[HSE06 on r2SCAN+rVV10 geometries] P21/c monoclinic ZrO₂ with 12.5% La and 6.25% Ti cation-site substitution and 3.12% compensating O-site vacancies, fully relaxed, single Zr₂₆La₄Ti₂O₆₂ SQS (remark: not checked against measurements): calculated energy gap (counting any defect levels) = 4.60 eV
[a collision-limit estimate on PBE0-D3(BJ)] gas-phase reaction NbCl4(OEt) → NbCl4 + OEt (remark: not checked against measurements): upper bound on log10(k∞/s⁻¹) at 200 °C = -14.0, upper bound on log10(k∞/s⁻¹) at 300 °C = -8.1, upper bound on log10(k∞/s⁻¹) at 400 °C = -4.0
[r2SCAN meta-GGA] In-Ga-Zn oxide (amorphous, 5:1:3 metal atomic ratio), O atom (bonded to 1 In and 3 Zn; 2.77 Å from the defect) at an O vacancy holding one H (charge -1; as H on metal; the missing O was bonded to 3 In and 1 Zn; nearest metals In at 1.9 Å, Zn at 2.3 Å, In at 2.3 Å, In at 2.5 Å and In at 3.7 Å) (remark: such values missed their lab check; a learned potential made the glass; it may ionize in a larger cell; metals trap two of the electrons, and in HSE06 such forms are almost never as stable as charge +1): ¹⁷O C_Q = 2.89 MHz, quadrupolar asymmetry parameter η_Q = 0.26
[RPBE//rev-vdW-DF2] cyclo[CCHCH2CH(O)CHCH] adsorbed on Ru(10-15) (remark: the same calculation in rev-vdW-DF2 missed its lab check): formation energy E_f with respect to gaseous H₂O, CH₄ and H₂ = 7.85 eV
[scalar-relativistic r2SCAN] single gas-phase pair of neutral O and Re atoms, lowest state identified, negative values mean the rhenium end is negative: dipole moment at R = 0.5 Å = 1.00 D, dipole moment at R = 0.6 Å = -5.21 D, dipole moment at R = 0.7 Å = -4.46 D, dipole moment at R = 0.8 Å = -3.75 D, dipole moment at R = 0.9 Å = -2.97 D, dipole moment at R = 1 Å = -3.39 D
[RPBE ΔSCF on r2SCAN+rVV10 geometries] bare cubic TaN(100), distorted, C atom (in CH3; bonded to 3 H, and to Ta of the surface; one of 2 alike) of reacted InMe3 (split into CH3In (on Ta) and 2 × CH3 (on Ta)), coverage 0.65 per nm² (remark: not checked against measurements; the thin slab distorts; the surface is metastable, as it has a lower form; the slab is probably too thin, so it may be 0.4 eV off; other products may be lower): ΔE_B(C 1s) relative to gas-phase TMIn (C bound to 3 H and In), with Φ of the adsorbate-free surface added to the adsorbate's E_B = -2.43 eV
[PBE0-D3(BJ)] gaseous [AlCl2(OiPr)]2: electric dipole moment = 0.00 D, HOMO energy, E_HOMO = -8.81 eV, calculated H-L gap = 8.34 eV, zero-point energy (ZPE) = 544.0 kJ mol⁻¹, standard-state entropy at 298 K = 593 J/(mol K), strongest IR band position (harmonic) = 720 cm-1
[scalar-relativistic r2SCAN] single gas-phase pair of neutral Ca and Mo atoms, lowest state identified, negative values mean the molybdenum end is negative: dipole moment at R = 0.6 Å = 1.66 D, dipole moment at R = 0.7 Å = 2.06 D, dipole moment at R = 0.8 Å = 2.79 D, dipole moment at R = 0.9 Å = 2.01 D, dipole moment at R = 1 Å = 0.89 D, dipole moment at R = 1.1 Å = 0.78 D